DFT results

Compound; Space group; Case; Method; Remark; Integrated p spin density inside the atomic PAW sphere [electrons]
HfO2; Pca21; Mg on Hf's site next to Ta on Hf's site, charge 0, spin 1/2, about C1 symmetry, nucleus: O with 1 Mg at 2.10 Å and 2 Hf at 2.24 Å, with the most spin; DFT-HSE06; "this charge is never the stable one; the electron may be partly the host's own"; 0.680
HfZrO4; Pc, #7; (C_{O}–Y_{Zr}) defect complex, polar orthorhombic phase, Hf and Zr in alternate (001) planes, charge +2, spin 1/2, on the O site with 2 Hf and 2 Zr at a mean 2.19 Å, about C1 symmetry, nucleus: O with 1 C at 1.38 Å, 2 Zr at 2.16 to 2.50 Å and 1 Hf at 2.30 Å, 1.38 Å from the atom with the most spin; DFT-HSE06; -; 0.062